{"compound": "Pb2GeO4", "space_group": "P1, No. 1", "system": "in the SnPb2O4 lattice", "method": "rVV10", "computed band gap [eV]": 1.40}
{"compound": "L12 Rh3Ta", "space_group": "Pm-3m, No. 221", "system": "uniaxial [110] strain of -3.6%, laterally clamped", "method": "LDA", "density of states within about 0.2 eV of the Fermi level [states/eV per atom]": 0.490, "mean Fermi velocity [10⁵ m/s]": 5.684, "energy relative to the unstrained cell [meV/atom]": 35.95, "uniaxial stress, positive in tension [GPa]": -24.46}